First-principles data

monoclinic Mo1 Ni1 Pt4 Si5 W1 in Pm was studied in r²SCAN, where its calculated density equals 11.88 g/cm³, its average nearest-neighbor distance ⟨dNN⟩ equals 2.426 angstrom, its lattice parameter a equals 5.494 angstrom, its lattice constant b equals 3.417 angstrom, its c-axis lattice parameter equals 9.381 angstrom and its lattice angle β of the conventional cell equals 91.82 °.
Within GGA-PBE, the (001) surface of PdAu2 in Cmcm (6.2 Å film) is found to have a surface formation energy of 1.18 J m⁻².
Within revPBE, a hexagonal Al2 Cu1 Ir1(10-10) slab in P6_3mc (thickness t = 10.8 Å) is found to have an electronic DOS in a window of about ±0.2 eV centered on the Fermi energy of 0.337 states/eV per atom.
a monoclinic Co1 Ge1 Ir1 Si1(100) slab in P2_1 (thickness t = 9.3 Å) was studied in r²SCAN, where its electronic DOS in a window of about ±0.2 eV centered on the Fermi energy equals 0.748 states/eV per atom.